compound; case; functional; remark; WF [eV]
HfSTe; isolated sheet; optB86b-vdW; -; 4.76
TaS2; isolated sheet, bilayer, one layer rotated by 180°, S at the hollow site; rev-vdW-DF2; -; 6.17
C; isolated sheet, bilayer, parallel stacking, C over C; rev-vdW-DF2; doubtful; 4.43
IrO2; isolated sheet, bilayer, parallel stacking, O above subsurface O; rev-vdW-DF2; -; 6.66
NbS2; isolated sheet, bilayer, parallel stacking, S over S; DFT (LDA); -; 6.32
ordered PtSe0.5Te0.5; isolated sheet, bilayer, one layer rotated by 180°, Se directly above Te; DFT (LDA); doubtful; 4.81
MoSTe; isolated sheet, bilayer, 0° twist, Te atop Mo; PBE+D3(BJ)-ATM; doubtful; 5.85
GeSb2Te4; isolated sheet, bilayer, parallel stacking, Te over Te; DFT-PBE; doubtful; 4.17
Cd2AsBr; isolated sheet, 180°-twisted bilayer, Cd-on-Cd stacking; DFT (LDA); doubtful; 4.81
VS2; isolated sheet, bilayer, parallel stacking, S over S; PBE+D3(BJ); -; 5.48
InPN2; sheet; DFT-r2SCAN; doubtful; 4.24
AuInSe2; isolated sheet, bilayer, one layer rotated by 180°, Au directly above Se; PBE+D3(BJ); doubtful: the k-mesh, or the interpolation on it, may be too coarse; 4.45
GeBiSbS4; isolated sheet, bilayer, 0° twist, S atop Ge; DFT-PBEsol; doubtful; 5.93